Calculated properties

Formula & Symmetry & Case & Method & Remark & Result \\
\hline
(110) V$_2$Ti$_2$HfN$_5$ surface & No. 139 & t$_{film}$ = 8.5 Å & r2SCAN meta-GGA & - & nearest-neighbor distance averaged over all atoms 2.030 angstrom; film thickness (nucleus to nucleus) 6.614 angstrom; shortest interatomic distance 1.966 angstrom \\
(100) Cr$_8$N surface & No. 136 & t$_{film}$ = 16.5 Å & r2SCAN meta-GGA & - & nearest-neighbor distance averaged over all atoms 2.104 angstrom; film thickness (nucleus to nucleus) 15.04 angstrom; shortest interatomic distance 1.839 angstrom \\
SrMgAgSn2 & I-4m2 & (100) surface, 11.5 Å film & r2SCAN meta-GGA & - & nearest-neighbor distance averaged over all atoms 2.931 angstrom; film thickness (nucleus to nucleus) 10.04 angstrom; shortest interatomic distance 2.776 angstrom \\
cadmium(II) oxide & - & (110) film, thickness ~11 Å, Zn replacing the outermost Cd atoms & GGA-PBEsol & - & nearest-neighbor distance averaged over all atoms 2.095 angstrom; thickness d from the bottommost to the topmost atom 8.492 angstrom; substituent–host nearest-neighbor distance in the film 1.965 angstrom \\
(100) Ru$_3$W surface & No. 139 & t$_{film}$ = 9.5 Å & r2SCAN meta-GGA & - & nearest-neighbor distance averaged over all atoms 2.612 angstrom; film thickness (nucleus to nucleus) 7.710 angstrom; shortest interatomic distance 2.560 angstrom \\
ScAu2Si & Cmcm & (001) surface, 13.9 Å film & GGA-PBEsol & - & nearest-neighbor distance averaged over all atoms 2.531 angstrom; film thickness (nucleus to nucleus) 12.56 angstrom; shortest interatomic distance 2.361 angstrom \\
CaRuNiSi2 & I-4m2 & (100) surface, 7.9 Å film & r2SCAN meta-GGA & - & nearest-neighbor distance averaged over all atoms 2.439 angstrom; film thickness (nucleus to nucleus) 6.161 angstrom; shortest interatomic distance 2.251 angstrom \\
PtPdAgB & R3m & (11-20) surface, 6.1 Å film & r2SCAN meta-GGA & - & nearest-neighbor distance averaged over all atoms 2.219 angstrom; film thickness (nucleus to nucleus) 4.646 angstrom; shortest interatomic distance 1.988 angstrom \\
(010) Ga$_2$TiF$_8$ surface & No. 12 & t$_{film}$ = 6.9 Å & HSE06 hybrid DFT & - & nearest-neighbor distance averaged over all atoms 1.838 angstrom; film thickness (nucleus to nucleus) 6.052 angstrom; shortest interatomic distance 1.735 angstrom \\
(110) Zn$_4$Ag surface & No. 71 & t$_{film}$ = 9.2 Å & r2SCAN meta-GGA & - & nearest-neighbor distance averaged over all atoms 2.660 angstrom; film thickness (nucleus to nucleus) 7.122 angstrom; shortest interatomic distance 2.641 angstrom \\
(10$\bar{1}$0) Ga$_3$IrMg$_3$Ge$_2$ surface & No. 189 & t$_{film}$ = 17.7 Å & r2SCAN meta-GGA & - & nearest-neighbor distance averaged over all atoms 2.610 angstrom; film thickness (nucleus to nucleus) 16.03 angstrom; shortest interatomic distance 2.533 angstrom \\
(11$\bar{2}$0) MoScO$_2$ surface & No. 166 & t$_{film}$ = 10.6 Å & r2SCAN meta-GGA & - & nearest-neighbor distance averaged over all atoms 2.044 angstrom; film thickness (nucleus to nucleus) 9.195 angstrom; shortest interatomic distance 1.980 angstrom \\
W$_3$Ti$_2$ & - & (0001) film, film thickness ~9 Å, {111}-oriented with respect to the parent cubic axes, Ta in place of the outermost Ti & GGA-PBEsol & - & nearest-neighbor distance averaged over all atoms 2.624 angstrom; thickness d from the bottommost to the topmost atom 7.854 angstrom; substituent–host nearest-neighbor distance in the film 2.605 angstrom \\
(010) In$_2$La$_3$ surface & No. 71 & t$_{film}$ = 7.4 Å & r2SCAN meta-GGA & - & nearest-neighbor distance averaged over all atoms 3.085 angstrom; film thickness (nucleus to nucleus) 6.533 angstrom; shortest interatomic distance 2.933 angstrom \\
(11$\bar{2}$0) ζ-V$_4$C$_3$ surface & - & t$_{film}$ = 4.3 Å & r2SCAN meta-GGA & - & nearest-neighbor distance averaged over all atoms 1.930 angstrom; film thickness (nucleus to nucleus) 3.015 angstrom; shortest interatomic distance 1.852 angstrom \\
(11$\bar{2}$0) Sc$_2$AsTe surface & No. 166 & t$_{film}$ = 13.8 Å & r2SCAN meta-GGA & - & nearest-neighbor distance averaged over all atoms 2.733 angstrom; film thickness (nucleus to nucleus) 12.33 angstrom; shortest interatomic distance 2.590 angstrom \\
(100) PtTi$_2$ScN surface & No. 140 & t$_{film}$ = 5.7 Å & r2SCAN meta-GGA & - & nearest-neighbor distance averaged over all atoms 2.152 angstrom; film thickness (nucleus to nucleus) 4.521 angstrom; shortest interatomic distance 1.955 angstrom \\
Al2 Cu1 Pt1 Ru2 & P4/mmm & (110) surface, 8.5 Å thick film & r2SCAN meta-GGA & - & nearest-neighbor distance averaged over all atoms 2.532 angstrom; film thickness (nucleus to nucleus) 6.726 angstrom; shortest interatomic distance 2.479 angstrom \\
(11$\bar{2}$0) InSc$_2$S surface & No. 160 & t$_{film}$ = 8.8 Å & r2SCAN meta-GGA & - & nearest-neighbor distance averaged over all atoms 2.611 angstrom; film thickness (nucleus to nucleus) 7.532 angstrom; shortest interatomic distance 2.472 angstrom \\
Y2RhSn & P21/m & (100) surface, 17.4 Å film & r2SCAN meta-GGA & - & nearest-neighbor distance averaged over all atoms 2.790 angstrom; film thickness (nucleus to nucleus) 16.16 angstrom; shortest interatomic distance 2.729 angstrom \\
(11$\bar{2}$0) RhCr$_2$N surface & No. 160 & t$_{film}$ = 6.7 Å & r2SCAN meta-GGA & - & nearest-neighbor distance averaged over all atoms 2.103 angstrom; film thickness (nucleus to nucleus) 5.950 angstrom; shortest interatomic distance 1.927 angstrom \\
(110) D03 AlV$_3$ surface & - & t$_{film}$ = 8.5 Å & r2SCAN meta-GGA & - & nearest-neighbor distance averaged over all atoms 2.506 angstrom; film thickness (nucleus to nucleus) 6.662 angstrom; shortest interatomic distance 2.409 angstrom \\
(010) wolframite-type scandium niobate surface & No. 13 & t$_{film}$ = 17.0 Å & HSE06 hybrid DFT & - & nearest-neighbor distance averaged over all atoms 1.919 angstrom; film thickness (nucleus to nucleus) 15.72 angstrom; shortest interatomic distance 1.839 angstrom \\
(100) PtTa$_5$ surface & No. 65 & t$_{film}$ = 10.0 Å & r2SCAN meta-GGA & - & nearest-neighbor distance averaged over all atoms 2.694 angstrom; film thickness (nucleus to nucleus) 8.227 angstrom; shortest interatomic distance 2.562 angstrom \\
(010) Mo$_3$Tb$_2$Si$_4$ surface & No. 14 & t$_{film}$ = 10.2 Å & GGA-PBEsol & - & nearest-neighbor distance averaged over all atoms 2.555 angstrom; film thickness (nucleus to nucleus) 9.376 angstrom; shortest interatomic distance 2.397 angstrom \\
(100) Ag$_2$CaGeSi surface & No. 107 & t$_{film}$ = 6.4 Å & GGA-PBEsol & - & nearest-neighbor distance averaged over all atoms 2.579 angstrom; film thickness (nucleus to nucleus) 4.860 angstrom; shortest interatomic distance 2.343 angstrom \\
V4AgTe8 & F-43m & (001) surface, 16.3 Å film & r2SCAN meta-GGA & - & nearest-neighbor distance averaged over all atoms 2.691 angstrom; film thickness (nucleus to nucleus) 14.66 angstrom; shortest interatomic distance 2.578 angstrom \\
(100) ordered In$_{0.6}$Al$_{0.4}$P$_{0.4}$As$_{0.6}$ surface & No. 44 & t$_{film}$ = 6.2 Å & HSE06 hybrid DFT & - & nearest-neighbor distance averaged over all atoms 2.495 angstrom; film thickness (nucleus to nucleus) 4.812 angstrom; shortest interatomic distance 2.356 angstrom \\
(110) FeCa$_3$N$_3$ surface & No. 63 & t$_{film}$ = 12.8 Å & r2SCAN meta-GGA & - & nearest-neighbor distance averaged over all atoms 2.015 angstrom; film thickness (nucleus to nucleus) 11.62 angstrom; shortest interatomic distance 1.679 angstrom \\
V$_3$Te$_2$ & No. 139 & sheet, 1 monolayer & r2SCAN+D3(BJ) & - & nearest-neighbor distance averaged over all atoms 2.660 angstrom; thickness d from the bottommost to the topmost atom 5.588 angstrom; a-axis lattice constant 3.274 angstrom \\
Ag2CuAl4 & Imm2 & (010) surface, 9.6 Å film & r2SCAN meta-GGA & doubtful: the cell's symmetry or starting geometry may have kept it from a lower structure & nearest-neighbor distance averaged over all atoms 2.647 angstrom; film thickness (nucleus to nucleus) 8.300 angstrom; shortest interatomic distance 2.530 angstrom \\
SnSbTe$_3$ & No. 11 & sheet, 1 monolayer & r2SCAN+rVV10 & - & nearest-neighbor distance averaged over all atoms 2.992 angstrom; thickness d from the bottommost to the topmost atom 7.462 angstrom; a-axis lattice constant 4.197 angstrom; lattice constant b 7.298 angstrom \\